DFT results

Crystal	Theory	Remark	Rate per path of hopping in the second easiest direction (25 °C) [s⁻¹]	Rate per path of hopping in the second easiest direction (100 °C) [s⁻¹]	Rate per path of hopping in the second easiest direction (250 °C) [s⁻¹]	Rate per path of hopping in the second easiest direction (400 °C) [s⁻¹]
single Ru atom adsorbed on clean AlN(10-10)	transition-state theory on PBEsol with r²SCAN+rVV10's prefactor	the same calculation in r2SCAN+rVV10 missed its lab check on barriers; assumes that the spin changes freely along the path; functionals disagree on its spin	4.2e-16	1.4e-10	0.00029	0.93
single Co atom adsorbed on clean GaN(10-10)	transition-state theory on r²SCAN+rVV10	this method missed its lab check on barriers; functionals disagree on its spin	1.7e-09	3.6e-05	2.9	1600